## Fe single atom on freestanding 1H-MoS2 (monolayer) with a 21.8° tilt grain boundary of 5-7 dislocation cores and Mo-Mo bonds, at its landing site
r²SCAN+rVV10 results
net Bader charge of Fe: 0.55 e
Hirshfeld spin moment of Fe: 2.80 μ_B
total magnetic moment: 4 μ_B
minimum Fe–S distance: 2.25 angstrom
minimum Fe–Mo distance: 2.47 angstrom

## one Fe atom on a free-standing trigonal-prismatic (1H) WSe2 monolayer lacking one Se atom in the upper face and the Se atom directly beneath it, at its landing site
r²SCAN+rVV10 results
net Bader charge of Fe: 0.31 e
Hirshfeld spin moment of Fe: 2.81 μ_B
total magnetic moment: 2 μ_B
minimum Fe–W distance: 2.50 angstrom

## cubic Cu (space group Fm-3m), vacancy-assisted Fe migration, Cu-site substitutional–vacancy pair, vacancy also on the Cu site
r²SCAN results
Bader charge on Fe in the most stable configuration: 0.47 e
magnetic moment of Fe in the lowest-energy state: 2.93 μ_B
relaxation volume in the lowest-energy state: -2.3 Å3
minimum Fe-Cu distance in the ground state: 2.53 angstrom

## cubic AlIr (space group Pm-3m), Fe_Al at the (110) APB, R = 1/2[1-11], after in-plane sliding away from the ideal structure
r²SCAN results
QTAIM charge of Fe in the site adjacent to the fault plane: 0.79 e
distance between iron and its closest atom, for Fe on the site nearest the fault plane: 2.553 angstrom
QTAIM charge of Fe at a site remote from the fault: 0.84 e
d_NN(Fe) far from the fault: 2.603 angstrom
relaxation volume far from the fault: 0.2 Å3

## individual Fe atom on free-standing graphene with a pore-6 defect (six atoms of one ring removed), its 6 edge atoms each decorated with a single F, at its landing site
r²SCAN+rVV10 results
net Bader charge of Fe: 0.47 e
Hirshfeld spin moment of Fe: 3.95 μ_B
total magnetic moment: 4 μ_B
minimum Fe–C distance: 2.02 angstrom

## one iron atom on a suspended hexagonal BN single layer with a four-atom nanopore centred on a missing N site, its three neighbours also missing, at its landing site
r²SCAN+rVV10 results
net Bader charge of Fe: 1.33 e
Hirshfeld spin moment of Fe: 2.81 μ_B
total magnetic moment: 4 μ_B
minimum Fe–N distance: 1.75 angstrom
minimum Fe–B distance: 2.30 angstrom